Computed values

## trigonal ordered Sc4.5In1.5N [P-3m1, #164], Pb_In center (site 2 of 2), 1 of 6 replaced
DFT (PBEsol) results
substitutional energy: 0.13 eV

## LaAuCuGa2 [Cmme], Zn substituting for Au, 1 in 6
MACE-MPA-0 (machine-learned potential) results
substitutional energy: 0.26 eV

## rhombohedral platinum cobalt oxide PtCoO2 [R-3m, #166], Au_Pt center, 1 of 7 replaced
r2SCAN+rVV10 results
substitutional energy: 1.02 eV

## orthorhombic zirconium niobium vanadium nitride ZrNb2VN4 [Pmm2, #25], Ti_Nb center (site 1 of 2), 1 of 8 replaced
r2SCAN+SOC results
substitutional energy: -1.00 eV

## trigonal vanadium nickel silicide VNiSi [P3m1, #156], As_Si center (next to 4 Ni), 1 of 12 replaced
DFT (PBEsol) results
substitutional energy: 0.63 eV

## benitoite-type BaSi4O9, W_Si center (4-fold site), 1 of 8 replaced
OFR2 results
remark: doubtful: it includes the strain energy of another functional's geometry
substitutional energy: 4.96 eV

## trigonal Ga3Al5N7P [P3m1, #156], Si_Al center (site 2 of 5), 1 of 15 replaced
DFT (PBEsol) results
substitutional energy: 2.25 eV

## Cd2Zn2S3Se [Amm2], Hg substituting for Zn, 1 in 8
PET-OMAD-S (machine-learned potential) results
substitutional energy: 1.19 eV

## tetragonal zirconium nickel silicide ZrNi2Si2 [I4/mmm, #139], Co_Si center, 1 of 10 replaced
DFT (PBEsol) results
substitutional energy: 2.19 eV

## monoclinic BiTeO3I [P2_1/c, #14], Sn_Bi center, 1 of 4 replaced
SCAN+rVV10 results
remark: doubtful: it includes the strain energy of another functional's geometry
substitutional energy: 0.33 eV

## cubic Hf3N4 [I-43d, #220], Ti_Hf center, 1 of 12 replaced
hybrid DFT (HSE06) results
remark: doubtful: it includes the strain energy of another functional's geometry
substitutional energy: 1.09 eV

## monoclinic Mn2Fe3Pt3Ni8 intermetallic [Pm, #6], Ag_Mn center (next to 1 Fe, 1 Mn, 8 Ni and 2 Pt), 1 of 4 replaced
SOGGA results
remark: doubtful: it includes the strain energy of another functional's geometry
substitutional energy: 0.84 eV

## monoclinic MgY6Ru5 intermetallic [C2/m, #12], Ag_Ru center (site 3 of 3), 1 of 10 replaced
optPBE-vdW results
remark: doubtful: it includes the strain energy of another functional's geometry
substitutional energy: -0.28 eV

## cubic AgIn3 intermetallic [Pm-3m, #221], Mg_In center (10-fold site), 1 of 18 replaced
DFT (PBEsol) results
substitutional energy: -0.24 eV

## MnAl6 [Cmcm], Li substituting for Al (site 1 of 3), 1 in 24
rMS-RPBEl results
remark: doubtful: it includes the strain energy of another functional's geometry
substitutional energy: 0.64 eV

## defect chalcopyrite ZnGa2Se4 [I-4, #82], In_Zn center, 1 of 5 replaced
DFT-LDA results
remark: doubtful: it includes the strain energy of another functional's geometry
substitutional energy: 1.44 eV

## monoclinic Pt3Ni5 intermetallic [C2/m, #12], Fe_Ni center (next to 9 Ni and 3 Pt), 1 of 15 replaced
DFT-LDA results
remark: doubtful: it includes the strain energy of another functional's geometry
substitutional energy: -0.49 eV

## hexagonal Cu5In intermetallic [P-62m, #189], Sn_In center, 1 of 6 replaced
DFT (r2SCAN) results
substitutional energy: 0.20 eV

## C54 TiSi2 [Fddd, #70], Sb_Ti center, 1 of 12 replaced
DFT (PBEsol) results
substitutional energy: 5.19 eV

## CaFe4Sb12 [Im-3], Ge substituting for Sb, 1 in 24
PET-OMat-S (machine-learned potential) results
substitutional energy: 0.53 eV

## cubic CuSbF6 [Fm-3m, #225], Ge_Sb center, 1 of 4 replaced
DFT (PBEsol) results
substitutional energy: -0.36 eV

## cubic ReSTe [F-43m, #216], Cd_Re center, 1 of 16 replaced
DFT (PBEsol) results
remark: doubtful
substitutional energy: 2.20 eV

## Cd5ZnSe5Te [P1], Cl substituting for Se (site 2 of 5), 1 in 10
PET-MAD-S 1.6 (machine-learned potential) results
substitutional energy: 0.04 eV

## trigonal yttrium scandium aluminum nitride YSc2Al3N6 [P-3m1, #164], P_N center (next to 6 Al), 1 of 24 replaced
DFT (r2SCAN) results
remark: doubtful: it includes the strain energy of another functional's geometry
substitutional energy: 3.75 eV